First-principles data

crystal & symmetry & theory & result \\
\hline
hexagonal Ga$_3$IrSr$_2$ & P6$_3$/mmc, no. 194 & r2SCAN meta-GGA & field gradient Vzz (Ir) -8.58 ×10²¹ V/m²; field gradient's asymmetry (Ir) 0.00 \\
hexagonal AuTi$_4$C$_2$S & P$\bar{6}$m2, no. 187 & r2SCAN meta-GGA & field gradient Vzz (Au) -30.1 ×10²¹ V/m²; field gradient's asymmetry (Au) 0.00; quadrupole coupling size (Au) 399 MHz; highest NQR line (Au) 199 MHz; field gradient Vzz (C) 0.21 ×10²¹ V/m² \\
monoclinic AuAg$_2$PdBa$_8$ & P2/m, no. 10 & r2SCAN meta-GGA & field gradient Vzz (Au) 4.08 ×10²¹ V/m²; field gradient's asymmetry (Au) 0.54; quadrupole coupling size (Au) 53.9 MHz; highest NQR line (Au) 28.2 MHz \\
tetragonal AuAgBaSb$_2$ & I$\bar{4}$m2, no. 119 & r2SCAN+rVV10 & field gradient Vzz (Au) -4.36 ×10²¹ V/m²; field gradient's asymmetry (Au) 0.00; quadrupole coupling size (Au) 57.6 MHz; highest NQR line (Au) 28.8 MHz \\
triclinic AuSrF$_6$ & P$\bar{1}$, no. 2 & r2SCAN meta-GGA & field gradient Vzz (Au) -22.3 ×10²¹ V/m²; field gradient's asymmetry (Au) 0.19 \\
tetragonal ZnAuPt$_6$ & P4/mmm, no. 123 & r2SCAN meta-GGA & field gradient Vzz (Au) 1.02 ×10²¹ V/m²; field gradient's asymmetry (Au) 0.00; quadrupole coupling size (Au) 13.4 MHz; highest NQR line (Au) 6.71 MHz \\
NaAuO2 & Cmcm & r2SCAN meta-GGA & field gradient Vzz (Au) -7.86 ×10²¹ V/m²; field gradient's asymmetry (Au) 0.69 \\
NaAuGe & Imm2 & r2SCAN meta-GGA & field gradient Vzz (Au) 24.2 ×10²¹ V/m²; field gradient's asymmetry (Au) 0.02; quadrupole coupling size (Au) 321 MHz; highest NQR line (Au) 160 MHz \\
hexagonal PtTi$_5$Sb$_3$ & P6$_3$/mcm, no. 193 & r2SCAN meta-GGA & field gradient Vzz (Pt) -14.0 ×10²¹ V/m²; field gradient's asymmetry (Pt) 0.00 \\
hexagonal Cu$_3$Pt$_2$Y & P6/mmm, no. 191 & r2SCAN meta-GGA & field gradient Vzz (Pt) -10.5 ×10²¹ V/m²; field gradient's asymmetry (Pt) 0.00 \\
ZrPt & Pnma & r2SCAN meta-GGA & field gradient Vzz (Pt) 28.8 ×10²¹ V/m²; field gradient's asymmetry (Pt) 0.12 \\
YSc2Ir & Cmcm & r2SCAN meta-GGA & field gradient Vzz (Ir) -21.3 ×10²¹ V/m²; field gradient's asymmetry (Ir) 0.98; quadrupole coupling size (Ir) 420 MHz; highest NQR line (Ir) 242 MHz \\